Computed values

compound, symmetry, case, theory, calculated E_gap [eV], measured
zinc-blende BP, F-43m, -, PBE+D3, 1.26, band gap 2.1 eV (indirect)
ScInGaN3, P3m1, +2.25% uniaxial strain along [1-100], PBEsol, 0.76, -